Computed values

ZnMoO4 (P21/c), -1.5% biaxial strain in the (001) plane / r2SCAN+D3(BJ) / average ε<sub>∞</sub>: 2.330 / long-wavelength index of refraction (isotropic average): 1.526
tetragonal Li<sub>2</sub>Au<sub>2</sub>TiS<sub>4</sub> (#121) / r2SCAN+D3(BJ) / average ε<sub>∞</sub>: 6.564 / long-wavelength index of refraction (isotropic average): 2.562